At the GGA-PBEsol level, neutral antisite indium on the nickel sublattice (In_{Ni}) (site 1 of 2) in Co3Ni3In2 (Amm2, no. 38) (32-atom cell, from the pure elements) shows an energy of formation of 0.81 eV.

According to r²SCAN, a neutral Ge vacancy (next to 2 Ge and 2 Sn) in SnGe3 (Cmcm) (32-atom cell, Ge-rich) has an energy of formation of 2.02 eV.

According to rVV10, neutral antisite indium on the magnesium sublattice (In_{Mg}) in Mg2InGa (P4/mmm, no. 123) (32-atom cell, from the pure elements) has an energy of formation of 0.36 eV.

At the LDA level, a neutral missing aluminum atom (V_{Al}) (site 6 of 7) in GaAl7P4As4 (P1, no. 1) (32-atom cell, from the pure elements) (remark: doubtful: it includes the strain energy of another functional's geometry) shows an energy of formation of 4.54 eV.

At the r²SCAN level, a neutral missing tantalum atom (V_{Ta}) (site 1 of 2) in Ta3NbW4 (Pmmm, no. 47) (32-atom cell, from the pure elements) shows an energy of formation of 5.16 eV.

According to GGA-PBEsol, a neutral missing barium atom (V_{Ba}) in BaNbNiAs2 (I-4m2, no. 119) (25-atom cell, from the pure elements) has an energy of formation of 2.32 eV.

At the GGA-PBEsol level, a neutral O interstitial in Zn3S2Se (I-4m2) (30-atom cell, from the pure elements) shows an energy of formation of 0.11 eV.

At the GGA-PBEsol level, neutral interstitial carbon (C_{i}) in Mg3Y3IrZn2 (P31m, no. 157) (27-atom cell, from the pure elements) shows an energy of formation of 0.30 eV.

According to rVV10, a neutral Sn vacancy (site 2 of 5) in Sn5S6Se4 (P3m1) (45-atom cell, from the pure elements) has an energy of formation of 2.34 eV.

At the LDA level, a neutral Sn vacancy in Sc5Ga2Sn (Fmmm) (32-atom cell, from the pure elements) (remark: doubtful: it includes the strain energy of another functional's geometry) shows an energy of formation of 4.00 eV.

According to r²SCAN, neutral antisite magnesium on the zirconium sublattice (Mg_{Zr}) (next to 4 Hf and 8 Zr) in MgHfZr6 (P4/mmm, no. 123) (32-atom cell, from the pure elements) has an energy of formation of 0.25 eV.

According to MS-PBEl, a neutral O vacancy in LiSr2AgO4 (P4/mmm) (32-atom cell, from the pure elements) (remark: doubtful: it includes the strain energy of another functional's geometry) has an energy of formation of 2.10 eV.

According to HSE, a neutral missing gallium atom (V_{Ga}) (next to 4 P) in Ga3Al3P4As2 (Pm, no. 6) (24-atom cell, from the pure elements) (remark: doubtful: it includes the strain energy of another functional's geometry) has an energy of formation of 5.35 eV.

At the r2SCAN+rVV10 level, a neutral missing niobium atom (V_{Nb}) (site 2 of 2) in Ti5Nb3C4 (Cm, no. 8) (24-atom cell, from the pure elements) shows an energy of formation of 4.12 eV.

At the GGA-PBEsol level, a neutral missing yttrium atom (V_{Y}) in YPd7 (Fm-3m, no. 225) (32-atom cell, Pd-rich) (remark: doubtful) shows an energy of formation of 1.16 eV.

According to MACE-MPA-0 (machine-learned potential), a neutral V-on-Ru antisite in VRu2Zn (P4/mmm) (32-atom cell, from the pure elements) has an energy of formation of 0.36 eV.